Simulation summary

tetragonal AgAlO₂ (silver aluminium oxide) in I-4m2
functional: r²SCAN
bulk modulus: 122 GPa

MnV2O4 in I41/amd
functional: r²SCAN
bulk modulus: 176 GPa

cubic Fr₃OI in Pm-3m
functional: r²SCAN
bulk modulus: 16 GPa

Cs7(CN)Br6 in Cm
functional: r²SCAN
bulk modulus: 15 GPa

orthorhombic Co₂CrVSi₂ in Pmn2₁
functional: r²SCAN
bulk modulus: 161 GPa

cubic VTi₅N₈ in F-43m
functional: r²SCAN
bulk modulus: 249 GPa

cubic Al₂₄MnTi₇ in Pm-3m
functional: r²SCAN
bulk modulus: 113 GPa

hexagonal Ni₁₀LaCa in P6/mmm
functional: r²SCAN
bulk modulus: 144 GPa

tetragonal Mn₃MoSm₂Si₄ in P-4m2
functional: r²SCAN
bulk modulus: 102 GPa

trigonal Bi₂InTe in P-3m1
functional: r2SCAN+rVV10
bulk modulus: 26 GPa

LiTaNb2N4 in Pmma
functional: r²SCAN
bulk modulus: 276 GPa

rhombohedral Ti₇B₁₀C₂ in R-3m
functional: r²SCAN
bulk modulus: 259 GPa

monoclinic Mo₂Mg₇O₁₀ in C2
functional: r2SCAN+U
bulk modulus: 138 GPa

tetragonal Cu₂La₂O₅ in P4₂/m
functional: r2SCAN+U
bulk modulus: 139 GPa

CoPd6AuSe4S4 in P-4
functional: GGA-PBEsol
bulk modulus: 115 GPa

rhombohedral NiTi₂B₃ in R-3m
functional: r²SCAN
bulk modulus: 221 GPa

Sr2Bi3RuO12 in C2
functional: r²SCAN
bulk modulus: 86 GPa

hexagonal Fe₃Ti₂P in P6₃/mmc
functional: r²SCAN
bulk modulus: 151 GPa

Ruddlesden–Popper Ti₂Sr₃O₇ in I4/mmm
functional: r²SCAN
bulk modulus: 154 GPa

hexagonal Sc₄Ba₃O₉ in P6₃/m
functional: r²SCAN
bulk modulus: 120 GPa

tetragonal MoDy₂O₅ in P4/m
functional: r²SCAN
bulk modulus: 167 GPa

orthorhombic Ru₂FeMn in Ama2
functional: r²SCAN
bulk modulus: 192 GPa

trigonal Bi₂B₆O₉ in P321
functional: r2SCAN+rVV10
bulk modulus: 41 GPa

V5Al2C3 in R-3m
functional: r²SCAN
bulk modulus: 200 GPa